We ran LDA on CeTeF (space group No. 129) and found that its density of states within about 0.2 eV of the Fermi level is 4.113 states/eV per atom, its spin polarisation near the Fermi level is 97.93 % and its largest spin moment on one atom is 0.904 μB.

We ran N12 on Fe7Ni (space group No. 139) and found that its density of states within about 0.2 eV of the Fermi level is 1.205 states/eV per atom, its spin polarisation near the Fermi level is -13.17 % and its largest spin moment on one atom is 2.430 μB.

When SrPtCuGa2 (space group P4/nmm) (+1% biaxial strain in the (001) plane) is calculated with PBEsol (remark: doubtful), the density of states within about 0.2 eV of the Fermi level is 0.508 states/eV per atom.

When Ti3Mo4 (space group I4/mmm) (at 10 GPa) is calculated with r2SCAN+SOC, the density of states within about 0.2 eV of the Fermi level is 0.975 states/eV per atom.

When WTa5Al2 (space group P-4m2) is calculated with BEEF-vdW, the density of states within about 0.2 eV of the Fermi level is 1.321 states/eV per atom.

We ran r2SCAN on Sr2Pt3AuGa4 (space group P-4m2) (+2% biaxial strain in the (001) plane, other dimensions held) and found that its density of states within about 0.2 eV of the Fermi level is 0.463 states/eV per atom, its energy relative to the unstrained cell is 9.427 meV/atom and its mean in-plane stress, positive in tension is 3.616 GPa.

When Zr3NiO (space group No. 63) (+0.75% biaxial strain parallel to (010)) is calculated with PBEsol (remark: doubtful: the average over energy may be far from the value at the Fermi level itself, and can even change the other way), the density of states within about 0.2 eV of the Fermi level is 0.673 states/eV per atom.

When Nb4PbGaC2 (space group No. 187) is calculated with r2SCAN, the density of states within about 0.2 eV of the Fermi level is 0.441 states/eV per atom.